Computed values

rev-vdW-DF2 predicts that adsorbed TiCl₃ on N/Ti-terminated TiN(100) has a smallest bond length between Ti of the adsorbate and N of the surface of 1.94 Å, a shortest Ti-Ti bond length at the adsorbate/surface interface of 2.80 Å, a smallest bond length between Cl of the adsorbate and Ti of the surface of 2.58 Å and a Ti–Cl bond distance in the adsorbate of 2.33 Å.